Simulation summary

We ran LAK on Sc3OsC4 (Immm) (remark: not checked against measurements; the lattice has imaginary phonons at 295 K in one or more functionals) and found that its Fermi surface area summed over both spins is 16.6 Å⁻², its mean Fermi velocity is 4.79 ×10⁵ m/s and its density of states at the Fermi level is 0.260 states/(eV atom).
When monoclinic cobalt monogermanide is calculated with GGA-PBEsol (remark: not checked against measurements), the Fermi surface area summed over both spins is 26.2 Å⁻², the mean Fermi velocity is 4.48 ×10⁵ m/s and the density of states at the Fermi level is 0.546 states/(eV atom).